Within PBE+D3(BJ), a neutral Al-on-As antisite in zinc-blende aluminum arsenide (#216) (supercell size: 32 atoms) (remark: doubtful) is found to have a total magnetization of the cell of 1.928 μ_B and a maximum local spin moment of 0.657 μ_B.